At the r²SCAN molecular dynamics level, the recoil ejection of Cl from the surface of Cl-modified Ru(0001) (15.9 Cl nm⁻² added to the bare surface) (3.496 eV primary knock-on atom Cl in the topmost position, 1 Cl–Ru bond to the slab, directed along the normal toward vacuum, 0.76 nm² cell, 0 K, one simulation) shows an attractive force drawing Cl back to the surface after 174.78 fs of 0.14 eV/Å.
At the r²SCAN molecular dynamics level, the recoil ejection of Cl from the surface of MoS2 monolayer after addition of Cl at an areal density of 2.9 per square nanometre (3.439 eV primary knock-on atom Cl in the topmost position, 1 Cl–Mo bond to the slab, directed along the normal toward vacuum, 1.40 nm² cell, 0 K, one simulation) shows an attractive force drawing Cl back to the surface after 14 fs of 2.17 eV/Å, an attractive force drawing Cl back to the surface after 27.08 fs of 1.78 eV/Å, an attractive force drawing Cl back to the surface after 47.06 fs of 0.99 eV/Å and an attractive force drawing Cl back to the surface after 71.87 fs of 0.46 eV/Å.
At the r²SCAN molecular dynamics level, the recoil ejection of Cl from the surface of AlN(0001), with NH2 on three in four of the top Al atoms and NH3 on the rest, then modified (NH2 replaced by Cl: 1.0 per nm²) (kick along the outward normal to the Cl atom, which has 1 Cl-Al bond to the surface and lies 0.22 Å below the highest atom, 1.00 nm² cell at 0 K, one trajectory after a recoil of 6.736 eV) shows an attractive force drawing Cl back to the surface after 8.78 fs of 1.22 eV/Å, an attractive force drawing Cl back to the surface after 17.78 fs of 1.07 eV/Å, an attractive force drawing Cl back to the surface after 26.78 fs of 1.03 eV/Å, an attractive force drawing Cl back to the surface after 37.28 fs of 1.01 eV/Å, an attractive force drawing Cl back to the surface after 46.28 fs of 0.92 eV/Å and an attractive force drawing Cl back to the surface after 58.28 fs of 0.78 eV/Å.